| crystal | case | functional | remark | ³⁵Cl isotropic HFCC [MHz] | ³⁵Cl dipolar hyperfine constant T (A∥ = a<sub>iso</sub> + 2T) [MHz] |
|---|---|---|---|---|---|
| α-alumina | pair made of a substitutional Cl impurity at the O site and a substitutional Ge impurity at the Al site (Cl<sub>O</sub>–Ge<sub>Al</sub>), charge +1, spin 1/2, about C1 symmetry, nucleus: Cl with 3 Al at 2.12 to 2.25 Å and 1 Ge at 2.38 Å, part of the defect, 2.38 Å from the atom with the most spin | DD-PBE0 on HSE06 geometries | this charge is never the stable one; the isotropic part lacks core polarization | 40.4 | 10.3 |